DFT results

We ran r2SCAN on the (123) surface of TiTa6W5 (space group Immm) and found that its surface energy is 2.9 J/m². When the (10-11) surface of Ta2Be3Zn (space group P6_3/mmc) is calculated with r2SCAN+rVV10, the surface energy is 3.0 J/m². We ran r2SCAN on the (40-1) surface of Ba3O2Cl (space group C2/m) and found that its surface energy is 0.2 J/m². When the (11-21) surface of V2AlB6 (space group P6/mmm) is calculated with r2SCAN, the surface energy is 2.2 J/m².